Simulation summary

Calculations on a slab cut parallel to the (100) plane of Ta$_3$W$_2$Mo intermetallic (~8 Å thick, indexed on the ordered crystal's axes, outermost W replaced by Co) with HSE06 yield a calculated band-gap energy of 0.00 eV.
Calculations on the (100) surface of SrCoSi (space group P4/nmm) (3.9 Å film) with HSEsol yield a calculated band-gap energy of 0.00 eV.
Calculations on the (10$\bar{1}$0) surface of trigonal tantalum chromium nitride (TaCrN) (space group No. 157) (13.1 Å thin film) with PBEsol yield a calculated band-gap energy of 0.00 eV.
With r2SCAN, we obtain for the (001) surface of monoclinic Ti$_2$Pd$_5$ intermetallic (space group No. 15) (7.1 Å thin film) a calculated band-gap energy of 0.00 eV.